Computed values

At the DD-PBE0 on HSE06 geometries level, O on the P site next to a Ga vacancy defect in zinc-blende GaP (charge 0, spin 1, about C3v symmetry, nucleus: Ga with 4 P at 2.36 to 2.39 Å, 2.36 Å from the atom with the most spin, mean of 6 alike) shows a spin-up minus spin-down electron count in the atom's Voronoi cell of 0.021 electrons.
According to CCSD(T)//ωB97X-D3(BJ), the reaction of In(CH3)2Cl with HCl to form In(CH3)Cl2 and CH4 in the gas phase has a H(products) − H(reactants) at 298 K of -127.4 kJ/mol.
At the LAK ΔSCF on r2SCAN geometries level, a hydroxyl's O at interstitial H (charge -1; with two electrons trapped on metals) in amorphous oxide with a metal composition of In:Ga:Zn = 1:4:1 (remark: a learned potential made the glass; without the cell's charged background, about 0.2 eV higher per unit of positive charge; some sites may ionize in a larger cell; some sites aren't minima in HSE06; most sites include a lasting rearrangement of the glass; most sites are probably less stable than at charge +1) shows a mean O 1s core-level binding-energy shift over 34 sites (relative to the O mean in the defect-free film) of 1.09 eV, an O 1s chemical shift with respect to the average O 1s binding energy in the defect-free film, lowest of 34 sites of -0.23 eV, a XPS binding-energy shift of O 1s from the oxygen average in the defect-free film (highest value among 34 sites) of 1.95 eV, an O 1s BE shift vs. the defect-free film's O mean (average of the 7 sites with 2 Ga as bonded neighbors) of 1.34 eV, an average O 1s BE shift for the 7 sites with 1 In and 1 Ga nearest neighbors (vs. the O mean in the defect-free film) of 1.00 eV and an average O 1s BE shift for the 4 sites with 1 In and 2 Ga nearest neighbors (vs. the O mean in the defect-free film) of 1.24 eV.
At the HSE06 on r2SCAN geometries level, an O atom (bonded to 4 In at 2.12 to 2.22 Å) in In-Zn-O in the amorphous phase (In:Zn at. ratio 2:1) (defect-free, melt-quenched sample 7) (remark: such values missed their lab check; a learned potential made the glass) shows a ¹⁷O quadrupole coupling constant (C_Q) of 3.47 MHz.
At the DD-PBE0 on HSE06 geometries level, Mg on Al's site next to Y on Al's site in alpha-Al2O3 (space group R-3c) (charge +1, spin 1, about C1 symmetry) shows a total net spin on aluminum atoms of -0.04 electrons, a total net spin on magnesium atoms of 0.00 electrons, a total net spin on oxygen atoms of 2.03 electrons and a total net spin on yttrium atoms of 0.01 electrons.
At the ωB97X-D3(BJ) level, the transition state of the gas-phase oxygen transfer TaHCp2 + N2O → TaH(O)Cp2 + N2 (singlet reaction channel) shows a distance between the N and O atoms of the bond being broken of 1.21 Å, a Mayer bond order (MBO) of the N–O bond being broken of 1.32, a forming Ta–O bond length of 2.35 Å and a Mayer bond order between the bond-forming Ta and O atoms of 0.24.
According to r2SCAN on r2SCAN+rVV10 geometries, one He atom in SiN:H (Si-rich, amorphous, H content 13 at.%, model Si52N56H16) (min.-energy site, 1 cell, d(center–nearest atom) = 2.52 Å in pristine glass, min. contact d(He···H) = 2.56 Å) (remark: not checked against measurements; the glass is a bond-switching model) has a dissolution energy (referenced to the free gas, negative if favorable) of 0.03 eV.
At the DFT-r2SCAN level, an O atom (bonded to 2 Ga and 2 Zn; 3.35 Å from the defect) at interstitial H (charge +1; as a hydroxyl; nearest metals Zn at 2.4 Å, Zn at 2.4 Å, Zn at 2.6 Å, Ga at 2.8 Å and Zn at 2.8 Å) in amorphous oxide with a metal composition of In:Ga:Zn = 1:3:6 (remark: such values missed their lab check; a learned potential made the glass; includes a lasting rearrangement of the glass) shows a ¹⁷O quadrupole coupling constant (C_Q) of 2.70 MHz and an asymmetry parameter η of the electric field gradient tensor of 0.68.
At the DFT-PBEsol level, the band of the C-C stretch of CH3 bonded to C (mixed with the Si-O stretch of O bonded to C and Si; O-C stretch of CH2 bonded to C and O; one mode per cell) at the reacting site after the step O-H* + SiMe3(OEt) → O-SiMe2(OEt)* + CH4 on hydroxylated α-cristobalite SiO2(101) (single silanols, 4.9 OH/nm²) (supercell cross-section 1.6 nm²) (remark: such values missed their lab check in r2SCAN+rVV10; the product may have lower forms) shows a ν̃_harm of 921 cm^-1.
According to HSE06 ΔSCF on r2SCAN geometries, Sc on the Al site next to a N vacancy defect in w-AlN (charge +3, atom: Al with 4 N at 1.82 to 2.14 Å and 3 Al at 2.61 to 2.62 Å, 2.7 Å from the defect) (remark: such values missed their lab check, which had only other elements) has an Al 2p core-level binding energy shift from the defect-free crystal of 1.78 eV.
According to r2SCAN ΔSCF, Ba on the Hf site next to N on the O site in monoclinic HfO2 (charge -1, on the O site with 3 Hf at 2.04 to 2.14 Å, atom: Ba with 8 O at 2.38 to 3.33 Å and 1 N at 2.66 Å, part of the defect) (remark: such values missed their lab check, which had only other elements) has a ΔEB(Ba 3d) relative to Ba_Hf (q = -2) of 1.28 eV, an initial-state contribution to the Ba 3d core-level shift relative to substitutional Ba on the Hf site in charge state -2 of 1.31 eV and a final-state contribution to the Ba 3d core-level shift relative to Ba on the Hf site in charge state -2 of -0.03 eV.
According to DFT-r2SCAN, a Zn atom (bonded to 4 O at 1.88 to 2.04 Å) in In-Zn-O in the amorphous phase (In:Zn at. ratio 1:3) (defect-free, melt-quenched sample 6) (remark: such values missed their lab check; a learned potential made the glass) has a ⁶⁷Zn quadrupolar coupling constant C_Q of 16.6 MHz and an asymmetry parameter η of the electric field gradient tensor of 0.84.